First-principles data

1. anti-ThCr2Si2-type BiLa2O2, (001) plane strained biaxially by -1.6%: v2-sregTM DOS near EF (about ±0.2 eV) 0.153 states/eV per atom
2. ZnHf4C2S (P-6m2), using the Hf4ZnN2S cell parameters: MS-PBEl DOS near EF (about ±0.2 eV) 0.504 states/eV per atom
3. NiPt4Co (P4/mmm), +0.75% uniaxial deformation along [100]: HSE06 DOS near EF (about ±0.2 eV) 0.348 states/eV per atom, near-EF spin polarization -14.90 %, maximum spin magnetic moment on a single atom 2.450 μB, elastic strain energy 0.854 meV atom⁻¹, σ (uniaxial, tension positive) 2.329 GPa
4. SnTiS3Se (Pm), P = 4 GPa: HSEsol DOS near EF (about ±0.2 eV) 0.121 states/eV per atom
5. Nb4WCN4 (P-6m2): HSE12s+SOC DOS near EF (about ±0.2 eV) 0.204 states/eV per atom
6. Au3Ru (P-6m2): LDA DOS near EF (about ±0.2 eV) 0.968 states/eV per atom, ⟨vF⟩ 3.832 10⁵ m/s, near-EF spin polarization 13.91 %, maximum spin magnetic moment on a single atom 0.571 μB
7. Zr3TaC4 (Pm-3m), using the TaTi3C4 cell parameters: HSE03 DOS near EF (about ±0.2 eV) 0.175 states/eV per atom
8. Ni2GaAl (P4/mmm): LDA DOS near EF (about ±0.2 eV) 0.387 states/eV per atom, ⟨vF⟩ 7.248 10⁵ m/s